- YPt$_{2}$Zn (P4/mmm, No. 123), neutral Zn-on-Y antisite (ZnY), pure-element reservoirs, 32-atom supercell: OFR2 (remark: doubtful: it includes the strain energy of another functional's geometry) defect formation energy 2.34 eV
- TaW$_{2}$B$_{4}$ (Immm, No. 71), neutral B vacancy (VB) (9-fold site), pure-element reservoirs, 35-atom supercell: PET-OMat-S (machine-learned potential) defect formation energy 0.47 eV
- BaP$_{2}$O$_{4}$H$_{4}$ (Ccce, No. 68), neutral Cu interstitial defect (Cu$_\text{i}$), pure-element reservoirs, 44-atom supercell: rVV10 defect formation energy 3.54 eV
- Sr$_{3}$ScTi$_{2}$O$_{9}$ (P$\bar{3}$m1, No. 164), neutral Sr vacancy (VSr) (site 1 of 2), pure-element reservoirs, 30-atom supercell: r²SCAN defect formation energy 10.07 eV
- Co$_{4}$PtAl$_{5}$ (P4/mmm, No. 123), neutral Co vacancy (VCo) (site 2 of 2), pure-element reservoirs, 40-atom supercell: MACE-MPA-0 (machine-learned potential) defect formation energy 1.28 eV
- SrCa$_{3}$Zn$_{8}$ (P3m1, No. 156), neutral Zn vacancy (VZn) (site 4 of 4), pure-element reservoirs, 36-atom supercell: PBEsol defect formation energy 1.03 eV
- BaAu2O2 (I41/amd), neutral O interstitial, 30-atom cell, from the pure elements: HSE06 defect formation energy 0.48 eV
- Au$_{4}$In$_{10}$Bi (P$\bar{1}$, No. 2), neutral B interstitial defect (B$_\text{i}$), pure-element reservoirs, 30-atom supercell: PBEsol defect formation energy 2.51 eV
- YAu$_{2}$GaAl (P4/nmm, No. 129), neutral Y vacancy (VY), pure-element reservoirs, 30-atom supercell: LDA (remark: doubtful: it includes the strain energy of another functional's geometry) defect formation energy 4.20 eV
- MnFe$_{2}$Ni (I4/mmm, No. 139), neutral Fe vacancy (VFe), pure-element reservoirs, 36-atom supercell: r²SCAN (remark: doubtful: it relaxed to a cell whose proportions differ from the given one's by over 8%) defect formation energy 1.81 eV
- Ga$_{4}$Al$_{4}$TeSe$_{7}$ (P3m1, No. 156), neutral Ga vacancy (VGa) (site 4 of 4), pure-element reservoirs, 48-atom supercell: rVV10 defect formation energy 1.28 eV
- B$_{5}$N$_{3}$P$_{2}$ (Imm2, No. 44), neutral B vacancy (VB) (next to 3 N), pure-element reservoirs, 70-atom supercell: r²SCAN defect formation energy 2.46 eV
- Ga$_{2}$Al$_{2}$P$_{3}$As (Cmm2, No. 35), neutral Al-on-As antisite (AlAs), pure-element reservoirs, 32-atom supercell: PBEsol (remark: doubtful) defect formation energy 3.50 eV
- AgSbSe$_{3}$ (C2/m, No. 12), neutral Sb vacancy (VSb), pure-element reservoirs, 30-atom supercell: LDA defect formation energy 1.96 eV
- HfTi$_{2}$Ni$_{2}$Si$_{3}$ (Pm, No. 6), neutral Ni vacancy (VNi) (3-fold site), pure-element reservoirs, 32-atom supercell: r²SCAN defect formation energy 1.06 eV
- CaYRh$_{2}$ (P4/mmm, No. 123), neutral Rh vacancy (VRh), pure-element reservoirs, 32-atom supercell: HSE06 (remark: doubtful: it includes the strain energy of another functional's geometry) defect formation energy 1.29 eV
- PbSnSe$_{2}$, neutral Pb-on-Sn antisite (PbSn) in a sheet, pure-element reservoirs, 36-atom supercell: r2SCAN+rVV10 defect formation energy -0.23 eV
- Cd$_{5}$Hg$_{3}$Se$_{6}$Te$_{2}$ (P1, No. 1), neutral native Hg interstitial (Hg$_\text{i}$), pure-element reservoirs, 32-atom supercell: PBEsol defect formation energy 1.56 eV
- CaLaN$_{4}$ (C2, No. 5), neutral native N interstitial (N$_\text{i}$), pure-element reservoirs, 24-atom supercell: PBEsol defect formation energy 1.66 eV
- Ca$_{5}$As$_{4}$P$_{4}$ (C2/m, No. 12), neutral As vacancy (VAs), pure-element reservoirs, 26-atom supercell: r²SCAN defect formation energy 2.17 eV
- Nb$_{3}$CN$_{2}$ (Cmc2$_{1}$, No. 36), neutral Nb vacancy (VNb) (next to 1 C and 5 N), pure-element reservoirs, 24-atom supercell: optB88-vdW (remark: doubtful: it includes the strain energy of another functional's geometry) defect formation energy 2.90 eV
- YbCu$_{4}$Al$_{8}$ (Immm, No. 71), neutral Yb-on-Al antisite (YbAl) (14-fold site), pure-element reservoirs, 26-atom supercell: PBEsol (remark: doubtful: it relaxed to a cell whose proportions differ from the given one's by over 8%) defect formation energy 0.83 eV
- Sr5Ge2Sb (Fmmm), neutral Sb vacancy, 32-atom cell, from the pure elements: PBEsol defect formation energy 3.42 eV
- LiAg$_{2}$NbSe$_{4}$ (P$\bar{4}$2m, No. 111), neutral Nb vacancy (VNb), pure-element reservoirs, 32-atom supercell: LDA (remark: doubtful: it includes the strain energy of another functional's geometry) defect formation energy 5.40 eV
- In5GaP4Sb2 (C222), neutral P interstitial, 24-atom cell, from the pure elements: PBEsol (remark: doubtful: it relaxed to a cell whose proportions differ from the given one's by over 8%) defect formation energy 2.18 eV
- In$_{3}$AlN$_{3}$As (Pm, No. 6), neutral In-on-Al antisite (InAl), pure-element reservoirs, 32-atom supercell: MACE-MPA-0 (machine-learned potential) (remark: doubtful: it relaxed to a cell whose proportions differ from the given one's by over 8%) defect formation energy 2.10 eV
- MgY$_{3}$Sc$_{3}$Se$_{8}$ (R$\bar{3}$m, No. 166), neutral Y vacancy (VY), pure-element reservoirs, 30-atom supercell: LDA (remark: doubtful: it includes the strain energy of another functional's geometry) defect formation energy 2.39 eV
- Hf3RhCo2 (P4/mmm), neutral Co vacancy, 24-atom cell, from the pure elements: PET-OMat-S (machine-learned potential) defect formation energy 1.39 eV
- Ca$_{2}$NbPt$_{3}$Ge$_{4}$ (P$\bar{4}$m2, No. 115), neutral Ge vacancy (VGe) (site 1 of 3), pure-element reservoirs, 30-atom supercell: HSE06 (remark: doubtful: it includes the strain energy of another functional's geometry) defect formation energy 1.08 eV
- KMnF$_{2}$Cl$_{2}$ (C2/m, No. 12), neutral F vacancy (VF), pure-element reservoirs, 24-atom supercell: vdW-DF-C09 (remark: not the ground state; doubtful: it includes the strain energy of another functional's geometry) defect formation energy 3.81 eV
- Sr$_{2}$ZnAsBi (P2$_{1}$/m, No. 11), neutral Zn-on-Bi antisite (ZnBi), pure-element reservoirs, 30-atom supercell: PBEsol (remark: doubtful: it relaxed to a cell whose proportions differ from the given one's by over 8%) defect formation energy 2.18 eV
- VFe$_{4}$Al$_{3}$ (P4/mmm, No. 123), neutral vanadium vacancy (Vac$_\text{V}$), pure-element reservoirs, 32-atom supercell: r²SCAN (remark: doubtful) defect formation energy 3.23 eV